First-principles data

1. tetragonal TaMoCuAl5 (P4/mmm): SevenNet-0 (machine-learned potential) V/N 15 Å^3/atom
2. orthorhombic KLaTi2O6 (Amm2): GGA-PBE calculated Eg 2.1 eV
3. GaAlN2 (P3m1), +4.5% shear strain between [11-20] and [1-100]: PBE0@PBE calculated Eg 4.9 eV
4. tetragonal strontium nickel tungstate (P4/mcc): SCAN (remark: not the ground state) net spin moment 0.2 Bohr magnetons per atom
5. orthorhombic ordered Sn0.5Si0.5O2 (Cmmm), -0.8% biaxial strain parallel to (100): LDA ε(0) 12
6. trigonal WCrN2 (P3m1): HSEsol calculated Eg 0.0 eV
7. HfCu (P-6m2): GGA-PBE V/N 18 Å^3/atom
8. cadmium iodide, 2D sheet: LDA valence band maximum below the vacuum level 6.4 eV
9. tetrataenite (NiFe), +1% biaxial strain parallel to (001): EAM (force field) (remark: without LO-TO splitting) maximum zone-center phonon frequency (no LO-TO splitting) 298 cm⁻¹
10. trigonal ordered HfW0.5Mo1.5N3 (P3m1), at p = 6 GPa: MACE-MPA-0 (machine-learned potential) V/N 11 Å^3/atom
11. Sc2InN3 (C2/m), +4.5% shear strain between [001] and [010]: PET-OMAD-S (machine-learned potential) strain energy Es 10.14 meV/atom, shear stress τ 6.223 GPa
12. monoclinic Be2MgZn2O5 (Cm), +3% biaxial strain parallel to (001): GGA-PBEsol strain energy Es 8.712 meV/atom, average in-plane stress (σxx + σyy)/2 (tensile > 0) 4.760 GPa
13. rhombohedral Ge2Bi2Te5 (R3m), uniaxial ε_[1-100] = -1.5%, ε⊥ = 0: rev-vdW-DF2 average nearest-neighbor distance 2.973 angstrom, distance from bismuth to the closest atom in its first coordination shell 3.042 angstrom, maximum distance from Bi to its first-shell neighbors 3.283 angstrom
14. cubic Mn2RhCo (Fm-3m): SevenNet-0 (machine-learned potential) K0 216 GPa
15. monoclinic Ga2Al2SiO8 (Cm): r²SCAN average electron effective mass 0.38 m_0
16. W2CrO9 (P4/mmm): GGA-PBEsol ρ_calc 5.928 g/cm3, average nearest-neighbor distance 1.857 angstrom, unit-cell parameter a 3.760 angstrom, lattice parameter c 11.17 angstrom, mean bond length between the Cr site and its 6 nearest neighbours 1.846 angstrom